Relaxed structures from a DFT study of Pb on Ga's site in free-standing monolayer GaS

They can include metastable forms and reference structures, such as a clean host or a free molecule. Learned potentials proposed many of the starting structures, and made any amorphous part.

A slab (Ga71PbS72, charge +2, net moment 1 μB), relaxed in r2SCAN+rVV10:
144
Lattice="21.4627 0 0 -10.7314 18.5873 0 0 0 21" pbc="T T F"
S 0 2.175 8.134
S -8.848 17.501 8.129
S 8.849 17.501 8.13
S 3.584 2.069 8.214
S 7.155 2.064 8.203
S 10.732 2.06 8.209
S 14.31 2.064 8.204
S 17.881 2.07 8.216
S -1.793 5.166 8.218
S 1.795 5.165 8.218
S 5.366 5.163 8.203
S 8.939 5.16 8.239
S 12.525 5.16 8.242
S 16.1 5.163 8.205
S -3.579 8.259 8.194
S 0 8.253 8.218
S 3.582 8.258 8.198
S 7.152 8.262 8.206
S 10.732 8.266 8.239
S 14.314 8.263 8.21
S -5.367 11.356 8.191
S -1.793 11.354 8.233
S 1.795 11.354 8.24
S 5.371 11.355 8.196
S 8.944 11.359 8.201
S 12.522 11.36 8.202
S -7.153 14.45 8.211
S 10.732 14.45 8.211
S -3.582 14.459 8.21
S 0.001 14.462 8.233
S 3.585 14.46 8.215
S 7.156 14.45 8.214
S -5.359 17.558 8.212
S -1.787 17.557 8.192
S 1.789 17.558 8.193
S 5.361 17.559 8.214
Ga 0 0.001 8.645
Ga 3.62 0.023 9.299
Ga 7.171 0.003 9.281
Ga 14.294 0.003 9.282
Ga 17.845 0.024 9.301
Ga 1.831 3.121 9.304
Ga 5.386 3.108 9.287
Ga 8.943 3.081 9.281
Ga 12.52 3.08 9.281
Ga 16.079 3.108 9.288
Ga 19.634 3.123 9.305
Ga -3.586 6.208 9.286
Ga 0 6.193 9.293
Ga 3.59 6.205 9.285
Ga 7.14 6.204 9.282
Ga 10.73 6.196 9.278
Ga 14.324 6.204 9.281
Ga -5.357 9.298 9.279
Ga -1.797 9.277 9.28
Ga 1.798 9.274 9.28
Ga 5.363 9.295 9.28
Ga 8.928 9.302 9.281
Ga 12.534 9.302 9.28
Ga -7.147 12.376 9.28
Ga -3.595 12.393 9.277
Ga -0.002 12.391 9.274
Ga 3.599 12.392 9.278
Ga 7.153 12.376 9.282
Ga 10.732 12.37 9.284
Ga 8.944 15.442 9.299
Ga 12.522 15.442 9.297
Ga -5.365 15.489 9.285
Ga -1.8 15.504 9.276
Ga 1.799 15.505 9.277
Ga 5.37 15.491 9.288
Ga 0 18.579 9.278
Pb 0 0.002 11.471
Ga 7.176 0.002 11.719
Ga 14.288 0.002 11.72
Ga 5.377 3.103 11.727
Ga 8.942 3.081 11.722
Ga 12.521 3.08 11.723
Ga 16.087 3.104 11.728
Ga -3.589 6.213 11.724
Ga 0 6.2 11.729
Ga 3.592 6.21 11.723
Ga 7.14 6.204 11.723
Ga 10.73 6.196 11.726
Ga 14.324 6.204 11.723
Ga -5.357 9.299 11.718
Ga -1.797 9.279 11.721
Ga 1.798 9.276 11.722
Ga 5.363 9.295 11.719
Ga 8.929 9.303 11.722
Ga 12.534 9.304 11.721
Ga -7.144 12.372 11.718
Ga -3.594 12.392 11.718
Ga -0.002 12.391 11.721
Ga 3.598 12.391 11.72
Ga 7.15 12.372 11.72
Ga 10.732 12.38 11.724
Ga -8.915 15.458 11.744
Ga -5.359 15.485 11.722
Ga -1.798 15.503 11.717
Ga 1.797 15.504 11.718
Ga 5.363 15.487 11.724
Ga 8.918 15.459 11.747
Ga -7.113 18.579 11.746
Ga 0 18.579 11.717
Ga 7.114 18.58 11.748
Ga -1.802 3.138 11.751
Ga 1.803 3.136 11.751
S 3.582 2.066 12.797
S 7.156 2.062 12.8
S 10.732 2.058 12.791
S 14.308 2.063 12.801
S 17.882 2.067 12.797
S -1.801 5.191 12.806
S 1.802 5.189 12.805
S 5.367 5.163 12.803
S 8.939 5.16 12.764
S 12.524 5.161 12.761
S 16.098 5.165 12.801
S -3.582 8.266 12.807
S 0 8.265 12.79
S 3.585 8.264 12.805
S 7.151 8.264 12.795
S 10.732 8.266 12.763
S 14.315 8.265 12.789
S -5.364 11.353 12.804
S -1.793 11.357 12.763
S 1.794 11.356 12.758
S 5.367 11.352 12.803
S 8.943 11.359 12.801
S 12.523 11.36 12.798
S -7.136 14.433 12.798
S 7.139 14.433 12.8
S -3.573 14.454 12.788
S 0 14.461 12.761
S 3.576 14.455 12.786
S 10.733 14.454 12.794
S -5.335 17.551 12.799
S -1.782 17.555 12.803
S 1.783 17.556 12.804
S 5.337 17.552 12.802
S 0 2.17 12.871
S -8.852 17.503 12.865
S 8.853 17.503 12.867

A slab (Ga71PbS72, charge +1), relaxed in r2SCAN+rVV10:
144
Lattice="21.4627 0 0 -10.7314 18.5873 0 0 0 21" pbc="T T F"
S 0 2.172 8.135
S -8.851 17.502 8.138
S 8.851 17.502 8.136
S 3.585 2.069 8.212
S 7.159 2.068 8.199
S 10.732 2.066 8.197
S 14.305 2.067 8.199
S 17.879 2.069 8.215
S -1.794 5.169 8.214
S 1.794 5.168 8.216
S 5.37 5.165 8.199
S 8.945 5.164 8.196
S 12.519 5.164 8.197
S 16.093 5.166 8.199
S -3.578 8.264 8.195
S 0.001 8.26 8.2
S 3.579 8.264 8.194
S 7.156 8.26 8.196
S 10.732 8.259 8.196
S 14.308 8.261 8.197
S -5.363 11.357 8.195
S -1.788 11.359 8.197
S 1.789 11.359 8.197
S 5.364 11.357 8.194
S 8.943 11.354 8.199
S 12.521 11.354 8.199
S -7.152 14.45 8.213
S 7.152 14.45 8.214
S 10.732 14.449 8.212
S -3.578 14.457 8.2
S 0 14.457 8.197
S 3.579 14.457 8.201
S -5.358 17.557 8.215
S -1.785 17.554 8.194
S 1.786 17.554 8.195
S 5.358 17.557 8.214
Ga -0.001 0.002 8.66
Ga 3.624 0.025 9.301
Ga 7.177 0.007 9.278
Ga 10.732 0.003 9.272
Ga 14.287 0.007 9.279
Ga 17.838 0.024 9.301
Ga 1.834 3.126 9.301
Ga 5.392 3.113 9.282
Ga 8.951 3.104 9.274
Ga 12.513 3.103 9.275
Ga 16.07 3.114 9.283
Ga 19.63 3.128 9.301
Ga 0 6.21 9.286
Ga 3.595 6.212 9.278
Ga 7.163 6.199 9.274
Ga 10.732 6.196 9.274
Ga 14.3 6.199 9.275
Ga 17.869 6.212 9.278
Ga -1.79 9.297 9.273
Ga 1.791 9.297 9.273
Ga 5.369 9.292 9.272
Ga 8.945 9.284 9.274
Ga 12.519 9.284 9.274
Ga 16.095 9.293 9.272
Ga -3.575 12.388 9.273
Ga 0.001 12.392 9.272
Ga 3.576 12.388 9.274
Ga 7.149 12.369 9.278
Ga 10.732 12.361 9.282
Ga 14.314 12.369 9.278
Ga 8.941 15.436 9.301
Ga 12.523 15.436 9.301
Ga -5.354 15.482 9.285
Ga -1.784 15.49 9.273
Ga 1.785 15.49 9.273
Ga 5.354 15.483 9.285
Pb 0 0 11.475
Ga 7.183 0.007 11.715
Ga 10.732 0.003 11.711
Ga 14.281 0.007 11.715
Ga -1.805 3.142 11.746
Ga 1.807 3.141 11.747
Ga 5.384 3.108 11.721
Ga 8.95 3.104 11.714
Ga 12.514 3.104 11.714
Ga 16.079 3.109 11.722
Ga 0 6.217 11.721
Ga 3.598 6.217 11.714
Ga 7.164 6.198 11.713
Ga 10.732 6.196 11.712
Ga 14.3 6.198 11.714
Ga 17.866 6.216 11.715
Ga -1.791 9.299 11.712
Ga 1.792 9.299 11.712
Ga 5.369 9.292 11.71
Ga 8.946 9.284 11.713
Ga 12.518 9.284 11.713
Ga 16.095 9.292 11.711
Ga -3.573 12.386 11.712
Ga 0.001 12.391 11.71
Ga 3.575 12.386 11.712
Ga 7.146 12.363 11.714
Ga 10.732 12.37 11.721
Ga 14.317 12.364 11.714
Ga -8.913 15.452 11.746
Ga -5.347 15.478 11.72
Ga -1.782 15.489 11.711
Ga 1.783 15.489 11.712
Ga 5.348 15.479 11.72
Ga 8.914 15.453 11.747
Ga -7.107 18.582 11.746
Ga 7.107 18.58 11.747
S 3.584 2.069 12.794
S 7.162 2.068 12.792
S 10.732 2.066 12.788
S 14.301 2.068 12.793
S 17.88 2.069 12.791
S -1.801 5.195 12.795
S 1.802 5.195 12.793
S 5.372 5.168 12.792
S 8.946 5.165 12.79
S 12.518 5.165 12.79
S 16.091 5.169 12.793
S -3.58 8.27 12.792
S 0.001 8.272 12.791
S 3.581 8.27 12.792
S 7.155 8.261 12.788
S 10.732 8.258 12.79
S 14.308 8.261 12.788
S -5.359 11.351 12.791
S -1.787 11.36 12.788
S 1.788 11.36 12.788
S 5.36 11.351 12.792
S 8.942 11.351 12.792
S 12.522 11.351 12.792
S -7.133 14.429 12.795
S 7.133 14.429 12.794
S 10.732 14.45 12.792
S -3.567 14.451 12.791
S 0 14.455 12.787
S 3.568 14.451 12.79
S -5.331 17.55 12.794
S 5.332 17.55 12.796
S -1.779 17.553 12.791
S 1.779 17.553 12.791
S 0 2.174 12.865
S -8.85 17.501 12.864
S 8.849 17.501 12.865

A slab (Ga71PbS72, net moment 1 μB), relaxed in r2SCAN+rVV10:
144
Lattice="21.4627 0 0 -10.7314 18.5873 0 0 0 21" pbc="T T F"
S -8.797 17.469 7.935
S 0.003 2.132 8.112
S 7.162 2.069 8.143
S 5.372 5.164 8.145
S 8.953 5.162 8.149
S 3.578 8.267 8.144
S 7.159 8.26 8.149
S -5.358 11.347 8.146
S 5.364 11.36 8.147
S 12.519 11.352 8.148
S -3.566 14.45 8.142
S 8.9 17.525 8.135
S -5.335 17.554 8.149
S -1.772 17.554 8.144
S 3.568 2.073 8.188
S 10.746 2.065 8.16
S 14.33 2.064 8.184
S -1.784 5.142 8.226
S 16.108 5.145 8.183
S 1.793 5.166 8.195
S 12.531 5.157 8.162
S -3.571 8.251 8.161
S 0.001 8.257 8.166
S 10.737 8.255 8.15
S 14.315 8.25 8.16
S -1.784 11.354 8.156
S 1.791 11.36 8.159
S 8.947 11.356 8.151
S -7.141 14.432 8.152
S 0.008 14.457 8.157
S 3.585 14.461 8.172
S 7.159 14.458 8.21
S 10.718 14.463 8.2
S 1.803 17.554 8.164
S 5.391 17.562 8.236
S 17.915 2.046 8.281
Ga -10.609 18.534 8.874
Ga 7.178 0.006 9.22
Ga 5.382 3.104 9.229
Ga 8.951 3.099 9.224
Ga 12.531 3.096 9.242
Ga 3.597 6.209 9.229
Ga 7.162 6.194 9.222
Ga 10.739 6.192 9.228
Ga 14.316 6.188 9.242
Ga -5.36 9.288 9.229
Ga -1.787 9.292 9.237
Ga 1.794 9.293 9.232
Ga 5.368 9.294 9.22
Ga 8.949 9.29 9.224
Ga 12.523 9.288 9.227
Ga -3.575 12.388 9.223
Ga 0.002 12.391 9.231
Ga 3.581 12.389 9.235
Ga 7.155 12.37 9.236
Ga 10.734 12.376 9.238
Ga 14.315 12.37 9.224
Ga -8.92 15.501 9.205
Ga -5.351 15.482 9.215
Ga -1.784 15.49 9.223
Ga 1.792 15.49 9.24
Ga -7.151 18.562 9.199
Ga 0.009 18.585 9.229
Ga 14.306 0.003 9.262
Ga -1.755 3.087 9.333
Ga 1.782 3.101 9.277
Ga 16.099 3.097 9.289
Ga 0.006 6.205 9.265
Ga 17.881 6.199 9.258
Ga 5.361 15.481 9.276
Ga 8.94 15.497 9.298
Ga 7.184 18.565 9.347
Ga -5.363 15.488 11.65
Ga 7.163 0.008 11.654
Ga 10.718 -0.002 11.666
Ga 14.263 0.001 11.694
Pb 21.279 0.091 11.685
Ga 5.377 3.106 11.663
Ga 8.946 3.1 11.662
Ga 12.524 3.098 11.681
Ga 16.102 3.094 11.724
Ga 1.78 3.16 11.731
Ga -3.599 6.232 11.69
Ga 0.007 6.232 11.7
Ga 3.609 6.235 11.66
Ga 7.163 6.194 11.659
Ga 10.736 6.193 11.665
Ga 14.311 6.192 11.68
Ga -5.37 9.305 11.667
Ga -1.794 9.306 11.675
Ga 1.793 9.302 11.67
Ga 5.367 9.292 11.657
Ga 8.949 9.287 11.662
Ga 12.52 9.29 11.665
Ga 7.135 12.342 11.667
Ga -3.583 12.396 11.661
Ga -0.006 12.395 11.667
Ga 3.571 12.383 11.674
Ga 10.73 12.378 11.672
Ga 14.306 12.379 11.657
Ga -8.934 15.513 11.657
Ga -1.796 15.493 11.661
Ga 1.774 15.487 11.678
Ga 5.335 15.465 11.711
Ga -7.171 18.569 11.65
Ga -1.749 3.161 11.792
Ga 8.88 15.467 11.754
Ga 7.118 18.517 11.807
S 3.586 2.06 12.715
S 7.16 2.068 12.738
S 10.728 2.064 12.74
S 5.377 5.169 12.739
S 8.948 5.163 12.737
S 12.518 5.165 12.75
S 3.588 8.282 12.747
S 7.157 8.258 12.73
S 10.734 8.256 12.739
S 14.309 8.264 12.741
S 8.943 11.345 12.746
S -5.369 11.366 12.741
S -1.796 11.371 12.742
S 1.78 11.362 12.744
S 12.522 11.352 12.743
S -7.153 14.447 12.711
S -3.583 14.46 12.735
S -0.016 14.457 12.742
S 10.742 14.451 12.726
S -5.357 17.56 12.708
S -1.798 17.555 12.74
S 14.298 2.064 12.777
S 17.901 2.058 12.791
S 1.834 5.241 12.753
S 16.094 5.173 12.775
S -1.812 5.251 12.784
S -3.589 8.294 12.758
S 0.001 8.295 12.76
S 5.351 11.335 12.75
S 3.544 14.436 12.766
S 7.104 14.373 12.764
S -8.853 17.505 12.834
S 1.751 17.549 12.76
S 5.272 17.531 12.793
S 0.045 2.383 13.034
S 8.672 17.35 13.065

A slab (Ga71PbS72, net moment 1 μB), relaxed in HSE06:
144
Lattice="21.5908 0 0 -10.7954 18.6982 0 0 0 21" pbc="T T F"
S -8.872 17.587 7.955
S 0.001 2.144 8.1
S 7.203 2.082 8.125
S 10.808 2.078 8.139
S 5.403 5.193 8.124
S 9.005 5.193 8.127
S 12.604 5.189 8.142
S -3.594 8.302 8.14
S -0.001 8.306 8.144
S 3.598 8.316 8.119
S 7.201 8.309 8.125
S 10.801 8.305 8.128
S 14.399 8.3 8.14
S -5.392 11.417 8.125
S -1.797 11.422 8.134
S 1.8 11.428 8.134
S 5.395 11.428 8.121
S 9 11.425 8.128
S 12.593 11.421 8.129
S -7.188 14.524 8.138
S -3.591 14.538 8.124
S 0.006 14.544 8.135
S 3.604 14.547 8.147
S 8.951 17.631 8.121
S -5.375 17.66 8.135
S -1.786 17.659 8.124
S 1.81 17.66 8.141
S 3.587 2.083 8.174
S 14.413 2.078 8.163
S -1.797 5.176 8.203
S 1.802 5.196 8.173
S 16.202 5.177 8.162
S 7.201 14.545 8.184
S 10.782 14.552 8.184
S 5.419 17.667 8.211
S 18.018 2.06 8.257
Ga -10.697 18.657 8.886
Ga 7.218 0.006 9.193
Ga 10.802 -0.001 9.2
Ga 14.387 0.004 9.231
Ga 5.412 3.123 9.203
Ga 9.002 3.118 9.195
Ga 12.603 3.115 9.214
Ga 0.004 6.242 9.235
Ga 3.616 6.247 9.198
Ga 7.203 6.231 9.19
Ga 10.801 6.23 9.198
Ga 14.399 6.226 9.214
Ga 17.986 6.238 9.229
Ga -5.394 9.345 9.201
Ga -1.8 9.348 9.206
Ga 1.803 9.349 9.198
Ga 5.399 9.35 9.185
Ga 9.001 9.345 9.192
Ga 12.596 9.344 9.197
Ga 7.195 12.445 9.202
Ga 14.399 12.445 9.196
Ga -3.598 12.462 9.194
Ga 0 12.466 9.198
Ga 3.601 12.463 9.2
Ga 10.796 12.45 9.209
Ga -8.977 15.59 9.191
Ga -5.386 15.576 9.192
Ga -1.796 15.583 9.194
Ga 1.801 15.583 9.208
Ga 5.392 15.574 9.243
Ga -7.194 18.677 9.186
Ga -1.771 3.11 9.302
Ga 1.793 3.123 9.252
Ga 16.193 3.116 9.26
Ga 8.99 15.587 9.269
Ga 7.219 18.678 9.314
Ga 5.398 9.348 11.646
Ga 7.212 0.008 11.651
Ga 10.784 -0.001 11.661
Ga 14.347 0.001 11.687
Pb 21.443 0.072 11.737
Ga 5.409 3.125 11.661
Ga 8.999 3.119 11.657
Ga 12.597 3.118 11.676
Ga 16.195 3.115 11.718
Ga 1.794 3.186 11.729
Ga 7.205 6.231 11.652
Ga 10.799 6.231 11.659
Ga 14.394 6.23 11.676
Ga -3.622 6.27 11.685
Ga 0.007 6.27 11.694
Ga 3.629 6.273 11.654
Ga 9.001 9.343 11.654
Ga 12.594 9.346 11.659
Ga -5.402 9.359 11.662
Ga -1.805 9.361 11.668
Ga 1.803 9.358 11.661
Ga 7.176 12.416 11.658
Ga 14.395 12.448 11.654
Ga -3.604 12.469 11.656
Ga -0.006 12.468 11.659
Ga 3.591 12.457 11.663
Ga 10.793 12.452 11.668
Ga -8.978 15.591 11.665
Ga -5.391 15.579 11.651
Ga -1.805 15.584 11.656
Ga 1.784 15.58 11.67
Ga 5.366 15.557 11.701
Ga 8.928 15.553 11.747
Ga -7.197 18.678 11.66
Ga -1.765 3.182 11.784
Ga 7.155 18.631 11.796
S 3.608 2.076 12.71
S 7.203 2.081 12.726
S 10.791 2.077 12.727
S 5.409 5.203 12.725
S 9 5.195 12.723
S 12.591 5.196 12.737
S 1.845 5.278 12.742
S -3.61 8.343 12.745
S 0.001 8.346 12.744
S 3.609 8.334 12.729
S 7.198 8.309 12.713
S 10.796 8.306 12.724
S 14.393 8.314 12.728
S -5.398 11.43 12.729
S -1.806 11.438 12.727
S 1.79 11.43 12.726
S 5.38 11.402 12.732
S 8.993 11.411 12.73
S 12.596 11.419 12.729
S -7.186 14.522 12.707
S -3.599 14.543 12.723
S -0.015 14.542 12.727
S 3.565 14.522 12.748
S 7.142 14.456 12.75
S 10.803 14.536 12.717
S -5.375 17.662 12.705
S -1.804 17.658 12.728
S 1.762 17.653 12.746
S 14.382 2.076 12.763
S 18.004 2.072 12.776
S 16.189 5.205 12.762
S -1.823 5.282 12.769
S -8.868 17.587 12.844
S 5.302 17.636 12.775
S 0.042 2.41 13.016
S 8.71 17.449 13.045

A slab (Ga71PbS72, charge -1), relaxed in r2SCAN+rVV10:
144
Lattice="21.4627 0 0 -10.7314 18.5873 0 0 0 21" pbc="T T F"
S -8.803 17.462 7.74
S -0.009 2.221 7.765
S 7.176 2.071 7.948
S 5.382 5.177 7.947
S 3.575 2.065 7.974
S 10.759 2.068 7.993
S 14.341 2.063 8.037
S 16.107 5.139 8.031
S -1.8 5.168 8.029
S 1.808 5.215 7.956
S 8.963 5.173 7.976
S 12.536 5.162 8.007
S -3.579 8.261 7.996
S 0.001 8.279 7.978
S 3.593 8.294 7.962
S 7.17 8.28 7.989
S 10.74 8.271 8.005
S 14.311 8.259 8.016
S -5.365 11.354 7.995
S -1.783 11.361 7.991
S 1.803 11.376 7.999
S 5.383 11.391 8.004
S 8.956 11.383 8.03
S 12.506 11.374 8.025
S -7.153 14.44 8.019
S -3.56 14.448 7.976
S 0.023 14.461 7.999
S 3.612 14.477 8.049
S -5.309 17.546 7.952
S -1.752 17.552 7.965
S 1.827 17.553 8.009
S 17.909 2.003 8.171
S 7.203 14.512 8.17
S 10.688 14.502 8.158
S 5.441 17.569 8.174
S 9.034 17.606 8.198
Ga 7.184 0.004 9.028
Ga 0.349 0.182 8.952
Ga 1.742 3.112 8.994
Ga 5.373 3.101 9.016
Ga 8.952 3.101 9.043
Ga 3.597 6.22 9.026
Ga 7.163 6.201 9.041
Ga -5.349 15.493 9.046
Ga -7.168 18.537 8.986
Ga 14.324 0.006 9.129
Ga -1.712 3.08 9.094
Ga 12.542 3.095 9.085
Ga -3.579 6.202 9.091
Ga 0.013 6.209 9.051
Ga 10.742 6.2 9.068
Ga 14.322 6.189 9.09
Ga -5.359 9.296 9.077
Ga -1.787 9.295 9.064
Ga 1.797 9.3 9.052
Ga 5.375 9.314 9.055
Ga 8.952 9.31 9.081
Ga 12.522 9.305 9.087
Ga -7.149 12.385 9.086
Ga -3.575 12.392 9.062
Ga 0.006 12.395 9.067
Ga 3.591 12.402 9.093
Ga 7.167 12.398 9.123
Ga 10.732 12.408 9.142
Ga -1.779 15.493 9.052
Ga 1.805 15.495 9.095
Ga -8.919 15.561 9.075
Ga 0.023 18.584 9.059
Ga 16.115 3.088 9.151
Ga 5.375 15.494 9.203
Ga 8.963 15.589 9.325
Ga 7.255 18.55 9.333
Ga 1.752 3.107 11.442
Ga 5.369 3.1 11.448
Ga -7.183 18.552 11.433
Ga 7.165 0.006 11.46
Ga 8.941 3.101 11.48
Ga 12.527 3.099 11.523
Ga 0.015 6.206 11.488
Ga 3.593 6.21 11.458
Ga 7.157 6.191 11.478
Ga 10.736 6.197 11.504
Ga 14.317 6.19 11.528
Ga 17.873 6.213 11.522
Ga -5.362 9.298 11.514
Ga -1.791 9.293 11.501
Ga 1.787 9.285 11.49
Ga 5.353 9.278 11.49
Ga 8.948 9.296 11.519
Ga 12.52 9.301 11.525
Ga 7.116 12.324 11.548
Ga -3.582 12.393 11.5
Ga -0.011 12.387 11.503
Ga 3.561 12.373 11.531
Ga 14.313 12.376 11.517
Ga -8.917 15.53 11.538
Ga -5.356 15.499 11.482
Ga -1.8 15.492 11.491
Ga 1.764 15.484 11.533
Ga -0.023 18.583 11.494
Ga 14.234 -0.002 11.554
Ga -1.737 3.114 11.557
Ga 16.111 3.081 11.584
Ga 10.723 12.406 11.574
Ga 5.314 15.458 11.636
Pb 10.488 18.487 11.658
Ga 8.818 15.52 11.802
Ga 7.124 18.456 11.81
S 3.572 2.061 12.468
S 7.151 2.07 12.54
S 1.826 5.196 12.526
S 5.37 5.159 12.539
S -5.336 17.571 12.522
S 10.718 2.066 12.566
S 14.287 2.07 12.634
S 17.916 2.079 12.65
S -1.791 5.212 12.571
S 8.942 5.162 12.561
S 12.515 5.168 12.592
S 16.099 5.174 12.621
S 7.149 8.248 12.562
S -3.578 8.278 12.593
S 0.001 8.267 12.57
S 3.575 8.252 12.563
S 10.734 8.253 12.589
S 14.313 8.263 12.589
S 1.764 11.339 12.58
S 5.323 11.298 12.609
S 8.937 11.335 12.627
S -5.356 11.356 12.591
S -1.797 11.357 12.574
S 12.529 11.353 12.615
S -7.126 14.439 12.561
S -0.032 14.447 12.581
S 3.502 14.412 12.645
S -3.578 14.457 12.568
S 10.76 14.469 12.64
S 1.713 17.547 12.612
S -1.804 17.557 12.563
S 7.044 14.304 12.69
S -8.751 17.493 12.732
S 5.181 17.53 12.698
S 0.056 2.304 12.757
S 8.396 17.227 13.26

A slab (Ga71PbS72, charge -2, net moment 1 μB), relaxed in r2SCAN+rVV10:
144
Lattice="21.4627 0 0 -10.7314 18.5873 0 0 0 21" pbc="T T F"
S -0.002 2.276 7.693
S -8.762 17.448 7.696
S 3.577 2.064 7.994
S 7.18 2.071 7.963
S 10.76 2.066 8.015
S -1.798 5.164 8.048
S 1.812 5.219 7.977
S 5.384 5.181 7.963
S 8.964 5.175 8
S 12.538 5.163 8.034
S -3.58 8.259 8.03
S -0.001 8.278 8.003
S 3.591 8.295 7.989
S 7.17 8.285 8.015
S 10.741 8.276 8.034
S 14.312 8.262 8.046
S -5.369 11.357 8.03
S -1.786 11.36 8.02
S 1.8 11.374 8.027
S 5.38 11.389 8.034
S -7.158 14.448 8.049
S -3.562 14.446 8.004
S 0.019 14.458 8.027
S -5.306 17.546 7.978
S -1.752 17.549 7.989
S 1.822 17.551 8.033
S 14.342 2.06 8.062
S 16.11 5.141 8.056
S 8.956 11.39 8.063
S 12.508 11.381 8.056
S 3.605 14.472 8.075
S 17.911 2.001 8.19
S 7.19 14.505 8.178
S 10.689 14.51 8.19
S 5.426 17.561 8.178
S 9.01 17.593 8.183
Ga 0.364 0.212 8.842
Ga 1.726 3.1 9.01
Ga 5.372 3.101 9.03
Ga -7.183 18.531 9.011
Ga 7.182 0.003 9.051
Ga -1.687 3.043 9.117
Ga 8.953 3.098 9.063
Ga 12.545 3.091 9.109
Ga -3.565 6.19 9.121
Ga 0.009 6.2 9.075
Ga 3.594 6.218 9.051
Ga 7.16 6.203 9.063
Ga 10.744 6.203 9.093
Ga 14.328 6.189 9.116
Ga -5.356 9.299 9.109
Ga -1.785 9.292 9.093
Ga 1.793 9.297 9.079
Ga 5.37 9.316 9.084
Ga 8.95 9.318 9.109
Ga 12.524 9.314 9.116
Ga -7.152 12.404 9.121
Ga -3.577 12.394 9.093
Ga 0.003 12.393 9.096
Ga 3.588 12.402 9.12
Ga -5.357 15.494 9.076
Ga -1.783 15.491 9.08
Ga 1.803 15.493 9.12
Ga -8.939 15.604 9.119
Ga 0.022 18.579 9.084
Ga 16.125 3.084 9.174
Ga 7.162 12.412 9.151
Ga 10.734 12.422 9.175
Ga 5.378 15.497 9.221
Ga 3.6 18.583 9.151
Ga 8.969 15.603 9.36
Ga 7.266 18.553 9.36
Pb 10.36 18.375 11.395
Ga 7.157 0.002 11.481
Ga 1.714 3.059 11.466
Ga 5.366 3.098 11.459
Ga 8.939 3.096 11.499
Ga 12.53 3.094 11.545
Ga 0.007 6.184 11.511
Ga 3.581 6.196 11.481
Ga 7.152 6.193 11.499
Ga 10.737 6.199 11.528
Ga -5.357 9.298 11.545
Ga -1.788 9.285 11.531
Ga 1.782 9.279 11.517
Ga 5.348 9.278 11.518
Ga 8.945 9.304 11.546
Ga -3.583 12.395 11.531
Ga -0.012 12.384 11.531
Ga -5.371 15.501 11.512
Ga -1.804 15.49 11.517
Ga -7.225 18.541 11.467
Ga -0.022 18.579 11.518
Ga -1.686 3.017 11.574
Ga 16.12 3.078 11.606
Ga -3.564 6.187 11.552
Ga 14.324 6.19 11.553
Ga 12.523 9.31 11.554
Ga 7.115 12.346 11.577
Ga -7.155 12.406 11.552
Ga 3.561 12.374 11.559
Ga 10.726 12.421 11.606
Ga 1.766 15.484 11.559
Ga -8.959 15.618 11.576
Ga 3.519 18.575 11.577
Ga 5.327 15.467 11.658
Ga 8.852 15.558 11.834
Ga 7.17 18.474 11.833
S 3.578 2.065 12.47
S 1.819 5.169 12.537
S -5.344 17.577 12.538
S 7.15 2.071 12.558
S 10.718 2.065 12.588
S -1.777 5.173 12.59
S 5.369 5.156 12.558
S 8.941 5.161 12.58
S 12.517 5.167 12.613
S 16.102 5.174 12.645
S 3.571 8.243 12.586
S 7.148 8.248 12.588
S -3.573 8.266 12.617
S 0.001 8.256 12.595
S 10.733 8.256 12.613
S 14.313 8.263 12.616
S 1.764 11.335 12.606
S 5.323 11.299 12.636
S -5.358 11.359 12.618
S -1.797 11.353 12.602
S 12.532 11.357 12.646
S -0.033 14.446 12.606
S -7.138 14.46 12.591
S -3.581 14.459 12.595
S 1.716 17.547 12.635
S -1.807 17.557 12.586
S 14.289 2.066 12.652
S 17.913 2.085 12.671
S 8.934 11.341 12.652
S 7.044 14.317 12.723
S 3.505 14.415 12.666
S 10.762 14.471 12.672
S 5.19 17.529 12.723
S 0.075 2.197 12.774
S -8.789 17.551 12.777
S 8.413 17.248 13.307
